Crystal	System	Theory	Remark	Quadrupole coupling C_Q of ¹¹⁵In [MHz]	Field-gradient asymmetry η
a-InGaZnO4 model prepared by cooling at 3 K/ps	In atom (bonded to 6 O; 3.88 Å from the defect) at an O vacancy (charge 0; the missing O was bonded to 2 In and 1 Ga; nearest metals Ga at 1.6 Å, In at 1.8 Å, In at 2.4 Å, Ga at 3.3 Å and Zn at 3.4 Å)	r2SCAN	such values missed their lab check, which had only other elements; a learned potential made the glass; the sign means little, as η is near 1	-224	0.90